Computed values

## In8P4As3Sb (space group Cm)
BLYP results
computed highest occupied to lowest unoccupied eigenvalue gap: 0.030 eV

## Ca2Ta3NbRu6 (space group I4mm)
DFT-r2SCAN results
computed band gap: 0.00 eV

## Cd4HgTe2Se3 (space group Cm)
PET-OMAD-S+D3(BJ) (machine-learned potential) results
V/N: 29.6 Å3/atom

## Pb5SnS4Se2 (space group P-3m1), (10-10) face, film 10.9 angstroms in thickness
DFT-r2SCAN results
electron affinity: 3.90 eV

## VNi2Si3 (space group R3m), substitutional Ge impurity at the Si site (site 2 of 3), 1 out of 12
PET-OMAD-S (machine-learned potential) results
ΔE_sub: 0.45 eV

## Sc2GeTe (space group P63/mmc), (11-20) face, film 4.0 angstroms in thickness
DFT-r2SCAN results
electron affinity: 4.46 eV

## Rb4CuSi2O7 (space group P-1), N substituting for O (site 3 of 4), 1 in 14
DFT-r2SCAN results
cell parameter a: 6.288 Å
unit-cell parameter b: 7.192 Å
unit cell dimension c: 7.179 Å
average distance from the dopant site to its nearest neighbor: 1.705 Å
relative change in mean atomic volume: 1.189 %

## SrAl2H2 (space group P-3m1), (11-20) face, film 11.3 angstroms in thickness
DFT-r2SCAN results
mean density of states in a window of roughly ±0.2 eV centred on EF: 0.328 states/eV per atom